Computed values

Compound & Symmetry & Method & Result \\
\hline
CoPtO2 delafossite & - & DFT (r2SCAN) & V/N 10 Å3/atom \\
La3Pt3Bi4 & I-43d, No. 220 & r2SCAN+rVV10 & density 11.60 g/cc; E_compound − E_competing phases 7 meV per atom; cohesive energy per atom 5.15 eV atom⁻¹; N(E_F) 0.76 per eV per atom \\
SrSbF5 & Pbcm, No. 57 & r2SCAN+rVV10 & calculated Kane energy E_P of the lowest direct interband transition 0.17 eV \\
NaLiBa2Bi2 & P-6m2, No. 187 & r2SCAN+rVV10, averaged at 300 K & ⟨m_h*⟩ 0.20 m_e \\